DFT results

EtI adsorbed on hydroxylated monoclinic ZrO2(-111), with 4.5 bridging OH per nm², coverage 0.75 per nm², intact; ωB97M-V//r2SCAN+rVV10 (remark: not checked against measurements); E<sub>slab</sub>+ads − E<sub>slab</sub> − E<sub>ads</sub>,free -0.80 eV
amorphous SiO2 with 4.1 Si-CH3 per nm², recoil ejection of H from the surface, single recoil event of 5.086 eV, outermost H knocked outward at 0° to the surface normal, 1 H-C bond to the substrate, 1.45 nm² supercell at 0 K; r2SCAN molecular dynamics (remark: a learned potential made the glass); peak magnitude of the restoring force acting on the H recoil 4.36 eV/Å; vertical distance risen by H at the point of strongest force 0.62 Å; ejection angle from the surface normal as the H clears the surface 51 degrees; in-plane E<sub>k</sub> of the H recoil as it escapes the surface 0.11 eV; kinetic energy E<sub>k</sub> of the slab as the hydrogen atom comes free of the surface 0.12 eV; max atomic displacement (slab atoms, at the time of H escape) 1.06 Å
gas-phase reaction AlHMe2 + HF → AlHMeF + CH4; ωB97M(2)//PBE0-D3(BJ) (remark: not checked against measurements; the reactants first form a complex; the barrier from the reactants' complex may be much higher); single-step enthalpy barrier at 298 K from separated reactants -21.5 kJ/mol
SiO<sub>2</sub> with an underlying Si<sub>3</sub>N<sub>4</sub> layer, O atom (bonded to 2 Si at 1.63 to 1.66 Å with an angle of 121°; 1.0 Å into the amorphous Si3N4 from the interface) in a stack; r2SCAN ΔSCF on HSE06 geometries (remark: atoms' shifts narrowly missed their lab check; one small model of the interface; includes this model's interface dipole); O 1s binding energy shift relative to the average inside the amorphous SiO<sub>2</sub> -0.58 eV
amorphous In-Ga-Zn oxide (In:Ga:Zn = 1:1:2), H atom (neighbours Ga at 1.57 Å (which has 3 O), Zn at 2.10 Å (3 O); nearest O at 2.36 and 2.58 Å) at an O vacancy holding two H (charge 0; as two H on metals; the missing O was bonded to 1 In, 1 Ga and 2 Zn; nearest metals In at 1.9 Å, Zn at 2.4 Å, Zn at 2.4 Å, Ga at 2.7 Å and Zn at 3.4 Å); r²SCAN (remark: such values missed their lab check, which had only other elements; a learned potential made the glass; includes a lasting rearrangement of the glass); C_Q (e²qQ/h) of ²H 0.067 MHz; electric-field-gradient (EFG) asymmetry η 0.15
fluorine-terminated rutile SnO<sub>2</sub>(110) slab (4.7 on-top and 4.7 bridge-site F per nm²) that has adsorbed 4.7 HF per nm², 1.29 nm² supercell; r2SCAN+rVV10 (remark: a rebuilt layer, which a real surface needn't reach; sensitive to the slab's thickness); q_O from Bader analysis before modification, averaged over surface O that will bond to 1 added H -1.30 e; avg. Bader partial charge, surface O carrying 1 added H, after modification -1.29 e; average initial length of the O–Sn back bonds left unbroken by the modification, for surface O atoms that bond to 1 added H 2.047 Å; avg. O-Sn back bond length, modified surface, intact bonds, surface O with 1 added H 2.067 Å
gas-phase reaction Sn(iPr)(NMe2)3 → SnH(iPr)(NMe2)2 + MeN=CH2; r2SCAN-D4//PBE0-D3(BJ) (remark: not checked against measurements); enthalpy change of the reaction at 298 K 103.0 kJ/mol
second transition state in the aqueous cleavage of the Ga-O bond of Ga(OH)2(H2O)-OIn(OH)2(H2O) (a cluster model of an oxide of In, Ga, Zn or Sn, such as IGZO or ITO) by HF with H3O⁺, 3 further explicit waters, etchant at 1 mol/L, its parts already together, a path on which the metal first binds the new group; at this point: H transfer; B3LYP-D4/C-PCM; Ga–O_LG distance (LG: leaving group) 2.173 Å; imaginary-mode frequency ν<sub>i</sub> (magnitude) 360 1/cm
gas-phase SH⁺ formation via e⁻ + MoF<sub>5</sub>(SH) → MoF<sub>5</sub> + SH⁺ + 2e⁻; PBE0-D3(BJ)//ωB97X-D3(BJ) (remark: not checked against measurements); thermochemical onset at 0 K 11.62 eV
amorphous 3:2:1 indium-gallium-zinc oxide, O atom (bonded to 4 In at 2.06 to 2.18 Å), undefected host, quenched structure no. 1; r²SCAN (remark: such values missed their lab check; a learned potential made the glass); C_Q (e²qQ/h) of ¹⁷O -2.10 MHz; electric-field-gradient (EFG) asymmetry η 0.83
amorphous In-Ga-O with In:Ga = 1:2, O atom (bonded to 2 In and 2 Ga; 3.08 Å from the defect) at an O vacancy (charge 0; the missing O was bonded to 2 In and 1 Ga; nearest metals Ga at 1.6 Å, In at 1.9 Å, In at 2.4 Å, Ga at 3.0 Å and Ga at 3.4 Å); r²SCAN (remark: such values missed their lab check; a learned potential made the glass); C_Q (e²qQ/h) of ¹⁷O -2.09 MHz; electric-field-gradient (EFG) asymmetry η 0.33
gas-phase dissociative electron attachment e⁻ + PbMe2 → PbMe + CH3⁻; B2GP-PLYP-D3(BJ)//ωB97X-D3(BJ) (remark: not checked against measurements); thermochemical onset at 0 K 1.89 eV
monoclinic HfO2 in P21/c, N on O's site next to interstitial H, on the O site with 3 Hf neighbours at a mean 2.08 Å, net spin 1 μB at charge +3 and 0 μB at charge +2, in a metastable form at charge +3; DD-r2SCAN (remark: it has rearranged away from the named sites; one charge is never the lowest (negative U); the pair isn't bound at some charges; the host itself traps this carrier about as well); ε(2+/3+) − E<sub>v</sub> 0.95 eV; E<sub>c</sub> − ε(2+/3+) 5.63 eV
unsaturated Ga bond with As_2O back-bonds near the interface of Al<sub>2</sub>O<sub>3</sub> on cation-terminated In<sub>0.5</sub>Ga<sub>0.5</sub>As(001), 0.5 Å into the In0.5Ga0.5As from interface 1, the upper cation-terminated (001) face of In0.5Ga0.5As against Al2O3, total charge 0, reaction: Ga• + H2 → Ga-H + H; r2SCAN + transition-state theory with a kT/h prefactor (remark: one path at one site in one model; the released atom ends up bonded, not free; not checked against measurements); log₁₀ of the forward reaction rate (s⁻¹) including zero-point energy at 125 °C 2.8; log₁₀ of the forward reaction rate (s⁻¹) including zero-point energy at 400 °C 7.1
gaseous RuF(CO), name: carbonylfluororuthenium; ωB97M-V//ωB97X-D3(BJ) (remark: not checked against measurements; not a one-electron transition, so may not be a spectrum's first strong band); IE_v 9.50 eV
H atom transfer from adsorbed SiHBr<sub>3</sub> to the Si-terminated TaSi<sub>2</sub>(10-12) surface, leaving SiBr<sub>3</sub>*; RPBE//rev-vdW-DF2 (remark: the saddle is mainly another motion than the bond's breaking; the reactant is unbound in this method, so this means little); intrinsic activation energy of the surface step, from the adsorbed reactant 0.18 eV
Ge(001)-(2×1) with all other surface sites capped by H, reaction H2O(g) → OH* + H* (dissociative adsorption) at the two atoms of one dimer (bare Ge and bare Ge), 2.56 nm² supercell; r2SCAN+rVV10 (remark: not checked against measurements); adsorption energy before reaction, E(adsorbed) − E(separated) -0.61 eV; E<sub>rxn</sub> (product vs. separated reactants) -1.42 eV
aqueous reaction H2O + SiH3(OSiH3) → SiH3(OH) + SiH3(OH), un-ionized molecules at 1 M in pure water, without explicit solvation; PBE0-D3(BJ)/SMD//B3LYP-D4 (remark: checked against only a few measurements); Gibbs free energy of reaction at 25 °C 6.6 kJ/mol
amorphous 4:1:1 indium-gallium-zinc oxide, O atom (bonded to 3 In and 1 Ga; to 4 In without the defect; 3.78 Å from the defect) at an O vacancy (charge +2; the missing O was bonded to 3 In and 1 Ga; nearest metals In at 2.2 Å, In at 2.3 Å, In at 2.4 Å, Ga at 2.4 Å and In at 3.1 Å); r²SCAN (remark: not checked against measurements; a learned potential made the glass; without the cell's charged background, about 0.2 eV higher per unit of positive charge; with the core hole its sign may differ); ΔE<sub>B</sub>(O 1s, initial state) with respect to the pristine-film O average 0.26 eV; initial-state O 1s core-level binding energy shift relative to the same atom in the defect-free structure 0.53 eV
Ta on the Si sublattice at the (011) twin in C54 TiSi<sub>2</sub>, solute loading 0.88 atoms nm⁻², a the shortest axis, c the longest; r2SCAN + Landauer transport (remark: this method missed its lab check on pure metals' clean boundaries; may not be converged); added area-specific resistance vs. the undoped boundary 0.272 fΩ m²; area-specific resistance 1.10 fΩ m²; average probability of electron reflection 40.2 %; Landauer conductance per unit area 0.3659 ×10¹⁵ S/m²
slab of GaN(0001) passivated with NH<sub>2</sub> on ¾ of its uppermost Ga atoms and NH<sub>3</sub> on the remaining ¼, after one-for-one replacement of NH<sub>2</sub> by F to a coverage of 5.7 F/nm², reaction NH2(surface) + HF(g) → F(surface) + NH3(g), 1.05 nm² supercell; rev-vdW-DF2//r2SCAN+rVV10 (remark: not checked against measurements; the polar slab has an unscreened field); average reaction energy from zero to this coverage -0.97 eV; avg. reaction energy, initial coverage 2.9 nm⁻², final coverage as stated -0.84 eV
S + O dissociation channel of the isolated SO molecule; r2SCAN-D4//ωB97X-D3(BJ) (remark: not checked against measurements); dissociation energy at 0 K 5.65 eV
AP-stacked bilayer SnS<sub>2</sub> along the sliding path from AbC AcB to AbC BaC, compressive normal stress of 4 GPa across the layers, letters run bottom to top, capital letters denote anions; rev-vdW-DF2 (remark: the same calculation in r2SCAN+rVV10 missed its lab check; sensitive to the choice of valence shells); shear domain wall width (Frenkel-Kontorova model) 1.97 nm
amorphous In-Ga oxide (In:Ga = 1:1), Ga atom (bonded to 4 O; 3.50 Å from the defect) at an O vacancy holding two H (charge +2; as one H on metal and a hydroxyl; the missing O was bonded to 2 In and 1 Ga; nearest metals Ga at 1.9 Å, In at 2.3 Å, In at 2.3 Å, Ga at 3.6 Å and In at 3.7 Å); r²SCAN (remark: not checked against measurements; a learned potential made the glass; without the cell's charged background, about 0.2 eV higher per unit of positive charge; with the core hole its sign may differ); ΔE<sub>B</sub>(Ga 1s, initial state) with respect to the pristine-film Ga average 0.07 eV; initial-state Ga 1s core-level binding energy shift relative to the same atom in the defect-free structure 0.00 eV